{"compound": "InLiO", "space_group": "P4/mmm", "method": "GGA-PBE", "average volume per atom [Å³/atom]": 13.8}
{"compound": "ScInN2", "space_group": "Cm", "method": "GGA-PBE", "average volume per atom [Å³/atom]": 12.3}